Compound & Symmetry & System & Functional & Result \\
\hline
FeCo4 & - & (0001) film, about 8 Å thick ({111} on the underlying cubic axes), with Pt for the outermost Co & PBEsol+DMFT & highest long-lived on-site d-electron moment in the paramagnetic (PM) phase 2.223 μ_B; largest instantaneous d-shell moment m$_{inst}$ 2.593 μ_B \\
hcp Ni & P63/mmc & - & PBEsol+DMFT & highest long-lived on-site d-electron moment in the paramagnetic (PM) phase 0.333 μ_B; largest instantaneous d-shell moment m$_{inst}$ 1.042 μ_B \\
Mn$_{6}$Co$_{5}$Pt & Immm & - & PBEsol+DMFT & highest long-lived on-site d-electron moment in the paramagnetic (PM) phase 3.347 μ_B; largest instantaneous d-shell moment m$_{inst}$ 3.547 μ_B \\
CaCoS$_{2}$O$_{8}$ & C2/m & $\mathrm{V_{O}}^{0}$ defect (site 2 of 3), cell size N$_{atoms}$ = 36 & PBEsol+DMFT & highest long-lived on-site d-electron moment in the paramagnetic (PM) phase 2.881 μ_B; largest instantaneous d-shell moment m$_{inst}$ 2.903 μ_B \\
Ca$_{2}$Cu$_{3}$NiAs$_{4}$ & P$\bar{4}$m2 & $\mathrm{Au_{Cu}}$ defect (4-fold site), 1 of 12 replaced & PBEsol+DMFT & highest long-lived on-site d-electron moment in the paramagnetic (PM) phase 0.177 μ_B; largest instantaneous d-shell moment m$_{inst}$ 0.983 μ_B \\
YSc$_{2}$Ni$_{3}$ (110) & P4/mmm & 4.5 Å thin film & PBEsol+DMFT & highest long-lived on-site d-electron moment in the paramagnetic (PM) phase 0.027 μ_B; largest instantaneous d-shell moment m$_{inst}$ 1.005 μ_B; ratio of the quasiparticle effective mass to the band mass 1.071 \\
CrMn$_{3}$S$_{6}$ & R$\bar{3}$ & - & PBEsol+DMFT & highest long-lived on-site d-electron moment in the paramagnetic (PM) phase 2.603 μ_B; largest instantaneous d-shell moment m$_{inst}$ 2.980 μ_B \\
YVGe (100) & P4/nmm & 7.7 Å thin film & PBEsol+DMFT & highest long-lived on-site d-electron moment in the paramagnetic (PM) phase 0.582 μ_B; largest instantaneous d-shell moment m$_{inst}$ 2.077 μ_B; ratio of the quasiparticle effective mass to the band mass 1.236 \\
TlFeF$_{6}$ & R$\bar{3}$ & $\mathrm{Li_{i}}^{0}$ defect, cell size N$_{atoms}$ = 32 & PBEsol+DMFT & highest long-lived on-site d-electron moment in the paramagnetic (PM) phase 4.819 μ_B; largest instantaneous d-shell moment m$_{inst}$ 4.837 μ_B \\
rhombohedral Ni3Se2 & R32 & (0001) surface, 19.0 Å film & PBEsol+DMFT & highest long-lived on-site d-electron moment in the paramagnetic (PM) phase 0.257 μ_B; largest instantaneous d-shell moment m$_{inst}$ 1.052 μ_B; ratio of the quasiparticle effective mass to the band mass 1.748 \\
MnN & I4/mmm & $\mathrm{B_{N}}$ defect, 1 of 16 replaced & PBEsol+DMFT & highest long-lived on-site d-electron moment in the paramagnetic (PM) phase 3.317 μ_B; largest instantaneous d-shell moment m$_{inst}$ 3.562 μ_B \\
V2Fe3Al & P4/mmm & (101) surface, 10.8 Å film & PBEsol+DMFT & highest long-lived on-site d-electron moment in the paramagnetic (PM) phase 1.320 μ_B; largest instantaneous d-shell moment m$_{inst}$ 2.118 μ_B; ratio of the quasiparticle effective mass to the band mass 2.015 \\
YCuF$_{6}$ & R$\bar{3}$ & $\mathrm{Y_{Cu}}^{0}$ defect, cell size N$_{atoms}$ = 32 & PBEsol+DMFT & highest long-lived on-site d-electron moment in the paramagnetic (PM) phase 1.790 μ_B; largest instantaneous d-shell moment m$_{inst}$ 1.839 μ_B \\
CrMnO$_{2}$F$_{2}$ & Cmmm & - & PBEsol+DMFT & highest long-lived on-site d-electron moment in the paramagnetic (PM) phase 3.937 μ_B; largest instantaneous d-shell moment m$_{inst}$ 3.998 μ_B \\
MgVO$_{3}$ (010) & Cmcm & 5.1 Å thin film & PBEsol+DMFT & highest long-lived on-site d-electron moment in the paramagnetic (PM) phase 1.032 μ_B; largest instantaneous d-shell moment m$_{inst}$ 1.618 μ_B \\
MgMnRhPt & F-43m & (110) surface, 4.3 Å film & PBEsol+DMFT & highest long-lived on-site d-electron moment in the paramagnetic (PM) phase 3.913 μ_B; largest instantaneous d-shell moment m$_{inst}$ 4.020 μ_B \\
Cr$_{5}$B$_{6}$ & Cmmm & $\mathrm{Ni_{Cr}}$ defect (site 2 of 3), 1 of 20 replaced & PBEsol+DMFT & highest long-lived on-site d-electron moment in the paramagnetic (PM) phase 0.326 μ_B; largest instantaneous d-shell moment m$_{inst}$ 1.891 μ_B \\
WRu$_{2}$Al (110) & P4/mmm & 4.2 Å thin film & PBEsol+DMFT & highest long-lived on-site d-electron moment in the paramagnetic (PM) phase 0.060 μ_B; largest instantaneous d-shell moment m$_{inst}$ 1.514 μ_B; ratio of the quasiparticle effective mass to the band mass 1.081 \\
Fe$_{3}$As & Pm$\bar{3}$n & - & PBEsol+DMFT & highest long-lived on-site d-electron moment in the paramagnetic (PM) phase 1.634 μ_B; largest instantaneous d-shell moment m$_{inst}$ 2.257 μ_B \\
La2Ir3NiP4 & P-4m2 & neutral P-on-Ni antisite, 40-atom cell & PBEsol+DMFT & highest long-lived on-site d-electron moment in the paramagnetic (PM) phase 0.087 μ_B; largest instantaneous d-shell moment m$_{inst}$ 1.012 μ_B \\
Mn$_{4}$CoPd$_{2}$Ni & I4/mmm & - & PBEsol+DMFT & highest long-lived on-site d-electron moment in the paramagnetic (PM) phase 3.742 μ_B; largest instantaneous d-shell moment m$_{inst}$ 3.855 μ_B \\
MoRu2Co & P-6m2 & (11-20) surface, 6.7 Å film & PBEsol+DMFT & highest long-lived on-site d-electron moment in the paramagnetic (PM) phase 1.304 μ_B; largest instantaneous d-shell moment m$_{inst}$ 1.812 μ_B; ratio of the quasiparticle effective mass to the band mass 2.278 \\
NaRhSe$_{2}$ & R$\bar{3}$m & $\mathrm{Cr_{Rh}}$ defect, 1 of 7 replaced & PBEsol+DMFT & highest long-lived on-site d-electron moment in the paramagnetic (PM) phase 3.218 μ_B; largest instantaneous d-shell moment m$_{inst}$ 3.411 μ_B \\
Sc4FeRh3 & I4/mmm & (100) surface, 4.5 Å film & PBEsol+DMFT & highest long-lived on-site d-electron moment in the paramagnetic (PM) phase 1.724 μ_B; largest instantaneous d-shell moment m$_{inst}$ 2.211 μ_B; ratio of the quasiparticle effective mass to the band mass 2.783 \\
BaMn$_{3}$As$_{3}$ & P6$_{3}$/m & - & PBEsol+DMFT & highest long-lived on-site d-electron moment in the paramagnetic (PM) phase 0.747 μ_B; largest instantaneous d-shell moment m$_{inst}$ 2.121 μ_B; ratio of the quasiparticle effective mass to the band mass 1.859 \\
Ti$_{3}$Pt$_{2}$Si$_{3}$ & Cmcm & - & PBEsol+DMFT & highest long-lived on-site d-electron moment in the paramagnetic (PM) phase 0.157 μ_B; largest instantaneous d-shell moment m$_{inst}$ 1.638 μ_B \\
Mn$_{2}$CoGa & F$\bar{4}$3m & $\mathrm{Ge_{Ga}}$ defect, 1 of 8 replaced & PBEsol+DMFT & highest long-lived on-site d-electron moment in the paramagnetic (PM) phase 3.296 μ_B; largest instantaneous d-shell moment m$_{inst}$ 3.516 μ_B \\
MnAu$_{3}$ & Fmmm & - & PBEsol+DMFT & highest long-lived on-site d-electron moment in the paramagnetic (PM) phase 3.917 μ_B; largest instantaneous d-shell moment m$_{inst}$ 3.993 μ_B \\
Zr$_{2}$TiC$_{2}$ (010) & C2/m & 9.3 Å thin film & PBEsol+DMFT & highest long-lived on-site d-electron moment in the paramagnetic (PM) phase 0.104 μ_B; largest instantaneous d-shell moment m$_{inst}$ 1.547 μ_B; ratio of the quasiparticle effective mass to the band mass 1.063 \\
Ta$_{2}$Mo (110) & I4/mmm & 6.8 Å thin film & PBEsol+DMFT & highest long-lived on-site d-electron moment in the paramagnetic (PM) phase 0.113 μ_B; largest instantaneous d-shell moment m$_{inst}$ 1.762 μ_B; ratio of the quasiparticle effective mass to the band mass 1.031 \\
TiAs (001) & P2$_{1}$3 & 5.0 Å thin film & PBEsol+DMFT & highest long-lived on-site d-electron moment in the paramagnetic (PM) phase 0.146 μ_B; largest instantaneous d-shell moment m$_{inst}$ 1.600 μ_B; ratio of the quasiparticle effective mass to the band mass 1.198 \\
kotulskite (PdTe) & - & - & PBEsol+DMFT & highest long-lived on-site d-electron moment in the paramagnetic (PM) phase 0.025 μ_B; largest instantaneous d-shell moment m$_{inst}$ 0.747 μ_B; ratio of the quasiparticle effective mass to the band mass 1.032 \\